At the hybrid DFT (HSE06) level, a neutral Mg-site vacancy (V_Mg) in MgZr2Pt2 (space group P4/mbm, No. 127) (30-atom cell, chemical potentials of the pure elements) (remark: doubtful: it includes the strain energy of another functional's geometry) shows a defect formation energy of 2.27 eV.
According to PET-OMat-S (machine-learned potential), a neutral N-on-P antisite (site 2 of 2) in In4NP3 (space group Pmm2) (32-atom cell, from the pure elements) has a defect formation energy of 1.18 eV.
At the DFT-PBEsol level, a neutral Si-on-Sn antisite in Si2GeSn (space group P-3m1) (32-atom cell, from the pure elements) shows a defect formation energy of -0.16 eV.
At the r2SCAN+D4 level, a neutral Bi-site vacancy (V_Bi) (site 1 of 2) in Ca8Bi5S (space group I-4, No. 82) (28-atom cell, chemical potentials of the pure elements) (remark: doubtful: it includes the strain energy of another functional's geometry) shows a defect formation energy of 1.20 eV.
At the AM05 level, a neutral Cu vacancy in Li3CuCl4 (space group R3m) (32-atom cell, from the pure elements) (remark: doubtful: it includes the strain energy of another functional's geometry) shows a defect formation energy of -0.18 eV.
According to r2SCAN+D3(BJ), neutral S on the Se site (S_Se) (site 4 of 5) in Pt5S4Se5Te (space group P3m1, No. 156) (45-atom cell, chemical potentials of the pure elements) has a defect formation energy of -0.11 eV.
According to DFT (r2SCAN), a neutral Se-site vacancy (V_Se) (next to 3 Co and 1 Cu) in CuFeCo4Se8 (space group I-4m2, No. 119) (28-atom cell, chemical potentials of the pure elements) (remark: not the ground state) has a defect formation energy of 2.45 eV.
At the DFT-PBEsol level, a neutral O interstitial in InAl5P2As4 (space group Pm) (24-atom cell, from the pure elements) shows a defect formation energy of -2.09 eV.
According to hybrid DFT (HSE06), neutral Al on the Ni site (Al_Ni) in ScNi2Al3 (space group P63/mmc, No. 194) (48-atom cell, chemical potentials of the pure elements) (remark: doubtful: it includes the strain energy of another functional's geometry) has a defect formation energy of 1.16 eV.
According to hybrid DFT (HSE06), a neutral Si-site vacancy (V_Si) (next to 2 Ge, 1 Si and 1 Sn) in Sn5Ge2Si5 (space group P1, No. 1) (24-atom cell, chemical potentials of the pure elements) (remark: doubtful: it includes the strain energy of another functional's geometry) has a defect formation energy of 1.53 eV.
At the r2SCAN+D3(BJ) level, neutral S on the Se site (S_Se) in GaAlSeS (space group P3m1, No. 156) (36-atom cell, chemical potentials of the pure elements) shows a defect formation energy of -0.36 eV.
According to MACE-MPA-0 (machine-learned potential), a neutral Ga-site vacancy (V_Ga) (site 6 of 7) in Ga7PSb6 (space group P1, No. 1) (28-atom cell, chemical potentials of the pure elements) has a defect formation energy of 1.33 eV.
According to DFT-PBEsol, a neutral Cu interstitial in K4AuCuAs2 (space group C2/m) (32-atom cell, from the pure elements) has a defect formation energy of 2.02 eV.
According to hybrid DFT (HSE06), a neutral N-site vacancy (V_N) (site 6 of 8) in Zn3In2Ge3N8 (space group Pm, No. 6) (32-atom cell, chemical potentials of the pure elements) (remark: doubtful: it includes the strain energy of another functional's geometry) has a defect formation energy of 1.87 eV.
At the vdW-DF level, a neutral Ga vacancy in PdCuGaO4 (space group Imma) (28-atom cell, from the pure elements) (remark: doubtful: it includes the strain energy of another functional's geometry) shows a defect formation energy of 5.52 eV.
At the hybrid DFT (HSE06) level, neutral In on the Ga site (In_Ga) (site 2 of 2) in In3Ga2Al2As7 (space group P1, No. 1) (28-atom cell, chemical potentials of the pure elements) (remark: doubtful: it includes the strain energy of another functional's geometry) shows a defect formation energy of 0.24 eV.
At the hybrid DFT (HSE06) level, a neutral Zn-site vacancy (V_Zn) (site 2 of 3) in La2CuZn4Al3 (space group P-4m2, No. 115) (30-atom cell, chemical potentials of the pure elements) (remark: doubtful: it includes the strain energy of another functional's geometry) shows a defect formation energy of 1.33 eV.
According to MACE-MPA-0 (machine-learned potential), a neutral Ba vacancy in Ba2Ga7Sn (space group P-4m2) (30-atom cell, from the pure elements) has a defect formation energy of 2.68 eV.
According to DFT-PBEsol, a neutral Ag vacancy (next to 10 Ag and 2 Rh) in RhAg8 (space group I4/mmm) (27-atom cell, Rh-rich) has a defect formation energy of 1.43 eV.
According to MACE-MPA-0 (machine-learned potential), a neutral Cu-site vacancy (V_Cu) (site 6 of 7) in MnCu14Zn (space group Amm2, No. 38) (48-atom cell, chemical potentials of the pure elements) has a defect formation energy of 1.11 eV.
According to PET-OMat-S (machine-learned potential), a neutral Hf-on-In antisite in Hf4ZnInN2 (space group P-6m2) (32-atom cell, from the pure elements) has a defect formation energy of 0.41 eV.
According to r2SCAN+SOC, a neutral Zr vacancy (site 2 of 3) in HfZr3Sb2As2 (space group P3m1) (32-atom cell, from the pure elements) (remark: doubtful: it includes the strain energy of another functional's geometry) has a defect formation energy of 2.98 eV.
According to DFT (LDA), the neutral Ga self-interstitial (Ga_i) in Y6GaBi2 (space group P-62m, No. 189) (27-atom cell, chemical potentials of the pure elements) (remark: doubtful: it includes the strain energy of another functional's geometry) has a defect formation energy of -1.07 eV.
At the PET-OMAD-S (machine-learned potential) level, a neutral La-site vacancy (V_La) (20-fold site) in La3Ag2Al7 (space group R-3m, No. 166) (48-atom cell, chemical potentials of the pure elements) shows a defect formation energy of 2.85 eV.
According to DFT (r2SCAN), a neutral Nb interstitial in LiBa5Nb4O15 (space group R-3m) (25-atom cell, from the pure elements) has a defect formation energy of 3.56 eV.
According to SevenNet-0 (machine-learned potential), a neutral Pt vacancy (site 3 of 3) in Pt5Sn (space group C2/m) (36-atom cell, Pt-rich) has a defect formation energy of 0.46 eV.
At the WC level, a neutral Ni-site vacancy (V_Ni) (site 4 of 5) in Mn2FePdNi8 (space group Amm2, No. 38) (24-atom cell, chemical potentials of the pure elements) (remark: doubtful: it includes the strain energy of another functional's geometry) shows a defect formation energy of 2.26 eV.
At the DFT (r2SCAN) level, a neutral Ca-site vacancy (V_Ca) in CaMo2O4 (space group Cmcm, No. 63) (42-atom cell, chemical potentials of the pure elements) shows a defect formation energy of 3.03 eV.
At the r2SCAN+rVV10 level, a neutral O-site vacancy (V_O) (next to 1 Mg, 2 Si and 1 Zn) in MgZn3Si2O8 (space group Imm2, No. 44) (28-atom cell, chemical potentials of the pure elements) shows a defect formation energy of 6.22 eV.
At the PET-OMAD-S (machine-learned potential) level, a neutral Ge-site vacancy (V_Ge) (site 2 of 4) in CaGe2 (calcium digermanide) (space group P-3m1, No. 164) (36-site supercell, μ_Ge at the Ge-rich limit) shows a defect formation energy of 2.21 eV.
At the DFT-PBEsol level, a neutral Ga-site vacancy (V_Ga) (next to 3 As, 1 Ga, 1 In and 1 Sb) in InGa3AsSb3 (space group Cm, No. 8) (32-atom cell, chemical potentials of the pure elements) shows a defect formation energy of 0.53 eV.
At the r2SCAN+D4 level, a neutral Lu-site vacancy (V_Lu) (17-fold site) in Lu5Si3O (space group Fmmm, No. 69) (36-atom cell, chemical potentials of the pure elements) shows a defect formation energy of 2.43 eV.